Calculated properties

Crystal & Space group & System & Method & Remark & Result \\
\hline
step with initial state cyclo[C(C(C)(CH$_{2}$))CCC(CH$_{3}$)(O)CHCH]* and final state cyclo[C(C(C)(CH))CCC(CH$_{3}$)(O)CHCH]* + H* on Ru (10$\bar{1}$1) & - & - & harmonic transition-state theory on RPBE//rev-vdW-DF2 & - & log10 of the forward rate coefficient in s⁻¹ at 200 °C 5.6; log10 of the forward rate coefficient in s⁻¹ at 300 °C 6.9; log10 of the forward rate coefficient in s⁻¹ at 400 °C 7.9; log10 of the reverse rate constant in s⁻¹ at 300 °C, per site at unit coverages 7.4 \\
Ga & Cmcm & r2SCAN structure, axes a < c < b & LAK + Boltzmann transport with a constant mean free path & the same calculation in r2SCAN missed its lab check; the lattice has imaginary phonons at 295 K in one or more functionals; the mean Hall coefficient's sign depends on the scattering that is assumed & ordinary low-field Hall coefficient R$_{H}$ for B ∥ a at 295 K (negative for electrons) 0.061 ×10⁻¹⁰ m³/C; ordinary R$_{H}$ at 295 K (H ∥ b, low-field limit, negative if electron-like) 0.217 ×10⁻¹⁰ m³/C; weak-field ordinary Hall constant at 295 K for a c-axis field (positive if hole-like) -0.306 ×10⁻¹⁰ m³/C; orientationally averaged weak-field ordinary Hall coefficient at 295 K -0.009 ×10⁻¹⁰ m³/C \\
TaBr adsorbed on N-terminated ε-TaN(10-11) & - & - & optB88-vdW//rev-vdW-DF2 & the same calculation in rev-vdW-DF2 missed its lab check & E$_{form}$ (ref. Ta(s), HBr(g), H$_{2}$(g)) -1.54 eV \\
CH$_{3}$CH(O)CH$_{2}$N(CH$_{2}$)CH$_{2}$ adsorbed on Ni-terminated δ-Ni$_{2}$Si(100) (axes b < a < c) & - & - & RPBE//rev-vdW-DF2 & the same calculation in rev-vdW-DF2 missed its lab check & energy of formation from CH$_{4}$(g), NH$_{3}$(g), H$_{2}$O(g) and H$_{2}$(g) 6.29 eV \\
Sb in place of one Si atom 0.6 Å below the Si-terminated C54-TiSi2(111) surface & - & axes a < b < c, Sb relaxes off the site & RPBE on rescaled rev-vdW-DF2 geometries & the same calculation in rev-vdW-DF2 missed its lab check on pure metals; the clean surface is partly reconstructed & ΔE$_{sub}$ (Sb from SbH$_{3}$(g) − 3/2 H$_{2}$(g), Si to Si(s)) -1.23 eV; energy of the impurity at this site relative to the same kind of site 4.4 Å deep (negative means more stable here) -1.49 eV \\
clean RuAl(110) surface & - & surface Ru atom (bonded to 6 Al and 4 Ru, and to F of the adsorbate; level with the adsorbate-free surface's top heavy atom; one of 2 alike) beside reacted SiF4 (split into F3Si (on Ru) and F (on Al and Ru)), at a coverage of 1.00/nm² & RPBE ΔSCF on r2SCAN+rVV10 geometries & its lab check passed, but had no case like this; other products may be lower & Ru 3d5/2 CLS relative to the substrate component -0.14 eV \\
tungsten disilicide (WSi$_{2}$) & I4/mmm & isolated 0.59 nm thick (101) slab, 6 atomic planes, Si termination top and bottom, bulk-truncated d$_{12}$(Si–W) = 0.99 Å, 300 K, I ∥ [1$\bar{1}$$\bar{1}$] & RPBE on rescaled r2SCAN geometries & not checked against measurements & width-normalized ballistic conductance at ΔE$_{F}$ = -0.2 eV 5.23 G₀/nm; width-normalized ballistic conductance at ΔE$_{F}$ = -0.1 eV 5.54 G₀/nm; width-normalized ballistic conductance at ΔE$_{F}$ = +0.1 eV 5.12 G₀/nm; width-normalized ballistic conductance at ΔE$_{F}$ = +0.2 eV 3.93 G₀/nm \\
CH$_{3}$CO* fragmentation step giving CH$_{3}$* + CO* on an Rh(111) slab & - & - & harmonic transition-state theory on rev-vdW-DF2 & this method missed its lab check on barriers & log10 of the forward rate coefficient in s⁻¹ at 200 °C 1.8; log10 of the forward rate coefficient in s⁻¹ at 300 °C 3.7; log10 of the forward rate coefficient in s⁻¹ at 400 °C 5.0; log10 of the reverse rate constant in s⁻¹ at 300 °C, per site at unit coverages -1.4 \\
H-covered GaN(0001) & - & reaction H2O(g) + H* → OH* + H2(g) (exchange with a surface group; the molecule's H atom bonds to the surface group's H atom, and the rest of the molecule stays on the surface) at a surface Ga atom, H on three top atoms in four, 1.05 nm² cell & RPBE//r2SCAN+rVV10 & not checked against measurements & pre-reaction adsorption energy, negative when bound -0.70 eV; reaction energy with both reactants and products at infinite separation -0.09 eV; E$_{rxn}$ with the gaseous product still adsorbed, relative to the separated reactants -0.06 eV; product desorption energy -0.03 eV \\
unpassivated, adsorbate-free p(2x2) Si(100) with asymmetric surface dimers & - & SiHCl3 adsorbed, 1.18 nm² of surface per supercell & r2SCAN+rVV10 & - & non-dissociative adsorption energy (negative if bound) -0.42 eV \\
Pt adatom on a free-standing 1H-WSe$_{2}$ monolayer with a V_Se2 column vacancy (top and bottom Se of the same column missing) & - & - & rev-vdW-DF2 on r2SCAN+rVV10 geometries & the same calculation in r2SCAN+rVV10 missed its lab check; the saddle is unconfirmed & E$_{TS}$ − E$_{free}$ atom for penetration through the sheet -3.35 eV; ΔE$_{TS}$ for passing through the sheet (ref. adatom on pristine sheet) -0.68 eV \\
silver (Ag) & Fm$\bar{3}$m & substitutional Cu-In pair (both on Ag sites), 108-site supercell, pair separation 4.13 Å, lattice-site separation 4.11 Å, 4 common host neighbors & PBEsol on rescaled r2SCAN geometries & the same calculation in r2SCAN missed its lab check on indium's pairs in Cu and Ag & E$_{b}$ (positive if bound) -0.006 eV \\
4H-SiC & P63mc & interstitial B, net spin 1 μB at charge +2 and 0 μB at charge +1 & HSE06 & such energies were too low in their lab check & E$_{em}$^vert (e⁻ capture, initial q = +2) 1.19 eV; vertical photoionization energy for electron emission from charge state +1 2.25 eV; vertical emission energy for radiative capture of a hole by the defect in charge state +1 0.89 eV; E$_{abs}$ for hole photoemission to the valence band from q = +2 (vertical) 1.95 eV \\
α-Al2O3 & R-3c & C on O's site, charge +3, C1 symmetry, atom: the defect's C, with 2 O and 3 Al as neighbours & r²SCAN & - & highest single-atom vibrational wavenumber with all other atoms frozen 874 cm^-1; middle principal Einstein frequency of the atom with the rest of the lattice held fixed 744 cm^-1; lowest principal Einstein frequency of the atom with the rest of the lattice held fixed 565 cm^-1 \\
I-covered NiAl(110) at a coverage of 4.3 I atoms/nm², starting from the clean surface & - & reaction HI(g) → I(surface) + 1/2 H2(g), periodic surface cell, 0.92 nm² in area & r2SCAN+rVV10 & this method missed its lab check & mean ΔE$_{rxn}$ from zero up to this coverage -1.80 eV \\
m-hafnium oxide & - & P-for-O substitution, charge 0, spin 1/2, on the O site with 3 Hf at a mean 2.08 Å, about C1 symmetry, nucleus: O with 4 Hf at 2.16 to 2.24 Å, 2.76 Å from the atom with the most spin & HSE06 & this charge is never the stable one & isotropic hyperfine interaction with the oxygen-17 nucleus -40.6 MHz; b(¹⁷O) in A∥ = a + 2b -10.4 MHz; quadrupolar coupling constant χ of oxygen-17 -0.54 MHz; asymmetry parameter of the electric-field-gradient (EFG) tensor 0.54; Voronoi spin population of the atom 0.076 electrons; s-projected spin magnetization within the atom's PAW sphere 0.005 electrons \\
reaction [Ga(H$_{2}$O)$_{6}$]³⁺ + HO$_{2}$⁻ ⇌ [Ga(HO$_{2}$)(H$_{2}$O)$_{5}$]²⁺ + H$_{2}$O in aqueous solution & - & ligand, in any protonation state: peroxide & ωB97M-V/SMD//B3LYP-D4 with 12 explicit outer waters & this method missed its lab check; the method's mean absolute error on like measurements is 1.8 log units & log10 of the stability constant at 25 °C 8.3; Δ$_{r}$G⦵(25 °C) -47.3 kJ mol⁻¹ \\
c-indium oxide & - & H in an interstitial position, charge +1, C1 symmetry, local vibrational mode: the highest of 4, mainly a stretch of O-H & r²SCAN & rough, as the stretch pulls hard on its neighbours & harmonic vibrational wavenumber 3292 cm^-1; harmonic vibrational frequency of the deuterated defect (H → D) 2397 cm^-1; harmonic wavenumber after ¹⁶O → ¹⁸O isotopic substitution of one oxygen atom 0.99 Å from the defect's hydrogen 3281 cm^-1 \\
gaseous SF2Cl & - & name: chlorodifluorosulfur & PBE0-D3(BJ)//ωB97X-D3(BJ) & this method's mean absolute error is over its lab check's limit & adiabatic electron affinity E$_{ea}$ 3.28 eV \\
one Au atom on suspended single-layer 1T-SnS$_{2}$ with a closest-spaced pair of V_S, one per face & - & relaxed adsorbed position, 46 atoms per periodic cell of the sheet & r2SCAN+rVV10 & - & HOMO level, with the atom-side vacuum level as zero -5.51 eV; E$_{LUMO}$ − E$_{vac}$ (atom side) -5.26 eV \\
Cl/Ir(111) with 7.9 Cl atoms nm⁻² adsorbed on the originally clean surface & - & removal of one surface atom as IrCl(g), periodic surface cell, 0.76 nm² in area & RPBE//r2SCAN+rVV10 & not checked against measurements; an upper bound & removal energy at the easiest site found, with any ligands taken from the surface 5.09 eV \\
ruthenium interstitial in amorphous Si$_{4}$O$_{5}$N$_{2}$ & - & q = +3 e, Fermi level in mid-gap, arithmetic mean over the global-minimum sites of the cells & PBEsol on r2SCAN geometries & not checked against measurements; a learned potential made the glass & solution energy relative to bulk Ru 8.73 eV; solution energy relative to a free ruthenium atom 0.96 eV \\
HfF4(100) & - & reaction HfBr* + F* + SiBr4(g) → HfBr2* + SiFBr3(g) at a top Hf atom (originally bonded to 6 F), 1.52 nm² cell & RPBE//r2SCAN+rVV10 & not checked against measurements; a state may be metastable & ΔE$_{rxn}$ for the ligand-uptake step 0.30 eV \\
the gas-phase dissociative ionization e⁻ + Zn(SH)2 → Zn(SH)⁺ + SH + 2 e⁻ & - & - & r2SCAN-D4//ωB97X-D3(BJ) & not checked against measurements & reaction threshold energy from thermochemistry at 0 K 11.86 eV \\